Computed values

Within PBEsol, the (110) face of Mn-Fe compound MnFe3 (P4/mmm) (5.9 Å film) (remark: doubtful) is found to have a calculated band gap of 0.00 eV.